First-principles data

NaAg3HfS4 (space group Ima2) by PET-MAD-S 1.6 (machine-learned potential) → bulk modulus K 25 GPa
V3NbMn2 (space group P4/mmm) by DFT (PBEsol) → bulk modulus K 226 GPa
Cr3Pt12Al (space group P4/mmm) by PET-OMat-S (machine-learned potential) → bulk modulus K 204 GPa
hexagonal BaAu3Cu2 intermetallic (space group P6/mmm), at the lattice parameters of BaPt3Cu2 by DFT (PBEsol) → bulk modulus K 159 GPa
tetragonal RuPt4Ni3 intermetallic (space group I4/mmm) by MACE-MPA-0 (machine-learned potential) → bulk modulus K 241 GPa
orthorhombic MoPO4 (space group Cmcm), P = 15 GPa by MACE-MPA-0 (machine-learned potential) (remark: not the ground state) → bulk modulus K 173 GPa
hexagonal calcium silver arsenide CaAgAs (space group P-62m) by DFT (r2SCAN) → bulk modulus K 67 GPa
hexagonal Mn4NiC2As (space group P-6m2) by hybrid DFT (HSE06) (remark: doubtful) → bulk modulus K 114 GPa
In6NP4As (space group P3m1) by BEEF-vdW → bulk modulus K 58 GPa
tetragonal ordered Zr0.5Ti0.5Co (space group P4/mmm), P4/mmm ordered phase, 67% dissimilar pairs by EAM (force field) → bulk modulus K 134 GPa
Hf8Ru3Pd (space group P4/mmm) by DFT (PBEsol) → bulk modulus K 158 GPa
CrMo3C2N2 (space group P3m1) by hybrid DFT (HSE06) → bulk modulus K 391 GPa
In3Ga4AlN8 (space group Pm) by GFN1-xTB (tight binding) → bulk modulus K 89 GPa
Mg2GeSiO6 (space group Cc) by DFT (PBEsol) → bulk modulus K 115 GPa
Mg3Cd2ZnTe6 (space group P3m1) by MACE-MPA-0+D3(BJ) (machine-learned potential) → bulk modulus K 41 GPa
trigonal zirconium tantalum gallium carbide ZrTaGaC (space group P3m1) by MACE-MPA-0 (machine-learned potential) → bulk modulus K 149 GPa